Calculated properties

- amorphous InGaZnO4, Zn atom (bonded to 3 O and 1 H; to 4 O without the defect; 1.88 Å from the defect) at an O vacancy holding one H (charge +1; as H on metal; the missing O was bonded to 1 In, 2 Ga and 1 Zn; nearest metals Ga at 1.9 Å, Zn at 2.1 Å, In at 2.3 Å, Ga at 2.5 Å and Ga at 2.9 Å): r2SCAN (remark: not checked against measurements; a learned potential made the glass; without the cell's charged background, about 0.2 eV higher per unit of positive charge; with the core hole its sign may differ) Zn 1s binding energy shift in the initial-state approximation, relative to the Zn mean in the pristine film 0.63 eV, ΔEB(Zn 1s, initial state) with respect to the same site in the defect-free cell 0.67 eV